First-principles data

Calculations on Ir(CH2CHCHCH2)Cp adsorbed on Ir(111) precovered with 5.6 NH per nm² (surface cell area 1.61 nm²) with RPBE//rev-vdW-DF2 (remark: the same calculation in rev-vdW-DF2 missed its lab check on clean surfaces; the layer has a lower arrangement that the search missed; the search may have missed a lower arrangement of the layer) yield a formation energy (against Ir(CH2CHCHCH2)Cp(g)) of 0.15 eV.
With optB88-vdW//rev-vdW-DF2, we obtain for MeCp adsorbed on Rh(100) (remark: the same calculation in rev-vdW-DF2 missed its lab check) a ΔE_form (ref. CH4(g) and H2(g)) of 3.68 eV.
With HISS, we obtain for interstitial O at the interface between SiO2 and Si0.5Ge0.5(001) strained to the Si lattice (2.4 Å into the amorphous SiO2 from interface 1, bonded to 2 Si at charge 0, bonded to 2 Si at charge -2, Fermi level at the VBM of Si0.5Ge0.5, against O2 molecules) (remark: one site in one model; the defect moves or rebonds away from this site; its depth differs with its charge; not checked against measurements) a formation energy, charge state -1 of 1.23 eV.
With hybrid DFT (HSE06), we obtain for a silicon vacancy close to the Si(001)/Al2O3 interface (0.4 Å into the Si from interface 2, the lower (001) face of Si against Al2O3, at a site bonded to 2 O + 2 Si, Fermi level at the VBM of Si, against Si) (remark: one site in one model; includes a wider rearrangement of the stack; the carrier is trapped on other atoms nearby; its rebonding leaves an atom further out short of a bond; not converged with the cell's size; not checked against measurements) a formation energy, charge state +1 of 3.37 eV.
Calculations on NH2(ads) on (Al,Co)-terminated CoAl(110) with Al(CH3)(ads) already present at 6.6 nm⁻² (surface cell area 0.91 nm²) with RPBE//rev-vdW-DF2 (remark: the same calculation in rev-vdW-DF2 missed its lab check on clean surfaces; the layer rearranges into a higher form than its reference, and a lower one may exist) yield a ΔE_form (ref. NH3(g) and H2(g)) of 0.91 eV and a change in adsorption energy relative to the clean surface (positive = weaker binding) of 1.02 eV.
Calculations on a Si vacancy near the interface of Si4O5N2 on Si(001) (3.4 Å into the Si from interface 1, at a site bonded to 4 Si, Fermi level at the VBM of Si, against Si) with HISS (remark: one site in one model; a nearby site is lower; a lower state of another sort isn't counted; not checked against measurements) yield a formation energy, charge state +2 of 4.50 eV, a formation energy, charge state +1 of 4.44 eV and a formation energy, charge state -1 of 5.71 eV.
Calculations on interstitial O near the interface of amorphous SiO2 on amorphous InGaZnO4 (model 2) (4.0 Å into the amorphous InGaZnO4 from interface 2, bonded to 2 In + 1 Zn at charge +2, bonded to 2 In + 1 Zn at charge -2, Fermi level at the VBM of amorphous InGaZnO4, against O2 molecules) with hybrid DFT (HSE06) (remark: one site in one model; the defect moves or rebonds away from this site; not converged with the cell's size; not checked against measurements) yield a formation energy, charge state -2 of 4.25 eV.
Calculations on O-site N in amorphous Ga-Zn mixed oxide ([Ga]:[Zn] = 1:2) (O site, pre-defect bonds 1.86/1.88 Å to Ga and 1.96 Å to Zn, E_F = E_C, vs. ½N2 and ½O2) with HISS (remark: a learned potential made the glass; not checked against measurements, and a related check on crystals missed; a single hole may be bound too weakly; one site in one model) yield a formation energy of the defect in the 0 charge state of 4.51 eV.